DD-PBE0 run on interstitial H in amorphous In-Ga-Sn-Zn oxide (In:Ga:Sn:Zn = 2:1:1:2), 145-atom sample no. 5, Fermi level at the conduction band minimum, against ½H2 (remark: a learned potential made the glass; not checked against measurements) finished: minimum formation energy among the sites for charge +1 = -1.05 eV, formation energy at the energetically preferred site for net charge -1, taking only the hydride form for the -1 state = 0.53 eV, formation energy of a hydroxyl with two nearby trapped electrons at the most stable site in charge state -1 = -0.56 eV
HISS run on V_O in a-In-Ga-O (In:Ga = 1:1), 180-atom model no. 2, E_F = E_CBM, chemical potential from ½O₂ (remark: a learned potential made the glass; not checked against measurements) finished: minimum formation energy among the sites for charge +2 = 2.91 eV
DD-PBE0 run on interstitial hydrogen in amorphous indium silicon zinc oxide (In:Si:Zn = 3:1:2), 145-atom model no. 5, E_F = E_CBM, chemical potential from ½H₂ (remark: a learned potential made the glass; not checked against measurements) finished: minimum formation energy among the sites for charge +1 = -0.75 eV, formation energy at the energetically preferred site for net charge -1, taking only the hydride form for the -1 state = -0.07 eV
HISS run on interstitial hydrogen in amorphous indium gallium tin oxide (In:Ga:Sn = 4:1:1), 155-atom model no. 3, E_F = E_CBM, chemical potential from ½H₂ (remark: a learned potential made the glass; not checked against measurements) finished: minimum formation energy among the sites for charge +1 = -1.31 eV, formation energy at the energetically preferred site for net charge -1, taking only the hydride form for the -1 state = 0.76 eV
r2SCAN run on interstitial hydrogen in amorphous indium tin zinc oxide (In:Sn:Zn = 1:1:1), 150-atom model no. 3, E_F = E_CBM, chemical potential from ½H₂ (remark: a learned potential made the glass; not checked against measurements) finished: minimum formation energy among the sites for charge +1 = -1.34 eV, formation energy at the energetically preferred site for net charge -1, taking only the hydride form for the -1 state = 1.07 eV
DD-PBE0 run on V_O in a-Ga-Zn-O (Ga:Zn = 1:2), 156-atom model no. 3, E_F = E_CBM, chemical potential from ½O₂ (remark: a learned potential made the glass; not checked against measurements; corrected for the glass's own relaxation) finished: minimum formation energy among the sites for charge +2 = 4.37 eV
HSE06 (relaxed in HSE06) run on interstitial hydrogen in amorphous indium aluminum zinc oxide (In:Al:Zn = 3:1:2), 154-atom model no. 2, E_F = E_CBM, chemical potential from ½H₂ (remark: a learned potential made the glass; not checked against measurements; includes a lasting rearrangement of the glass) finished: formation energy of a hydroxyl with two nearby trapped electrons at the most stable site in charge state -1 = -0.26 eV
HISS run on hydrogen interstitial (H_i) in amorphous In-Sn oxide with In:Sn = 9:1, 153-atom model no. 4, E_F = E_CBM, chemical potential from ½H₂ (remark: a learned potential made the glass; not checked against measurements) finished: minimum formation energy among the sites for charge +1 = -1.09 eV, formation energy at the energetically preferred site for net charge -1, taking only the hydride form for the -1 state = 0.92 eV